{"compound": "monoclinic HfO2", "space_group": "P21/c", "system": "Lu on Hf's site next to S on O's site, charge +3, on the O site with 3 Hf at 2.04 to 2.14 Å, atom: O with 1 S at 1.58 Å, 1 Hf at 2.21 Å and 1 Lu at 2.33 Å, 1.6 Å from the defect", "method": "r²SCAN", "ground-state q_Bader(O) [e]": -1.30, "change in O Bader charge relative to the perfect crystal [e]": 0.00}